DFT results

When a N monovacancy complexed with Ga on the Al site in wurtzite aluminum nitride [P6₃mc] (charge +1) is calculated with r2SCAN meta-GGA (remark: the vacancy's electrons may be shared out unevenly), the net atomic charge from Bader analysis for one Al atom 3.3 Å from the center of the defect is 2.42 e, the ⟨q_Bader⟩ over 2 N atoms at 3.6 Å from the defect centre is -2.42 e and the ⟨q_Bader⟩ over 2 N atoms at 3.9 Å from the defect centre is -2.41 e.